DFT results

r2SCAN+rVV10 run on TaInS4 in P2/c finished: net magnetic moment μ = 0.00 Bohr magnetons per atom
r²SCAN run on Pb2Mg6Si in Immm finished: net magnetic moment μ = 0.00 Bohr magnetons per atom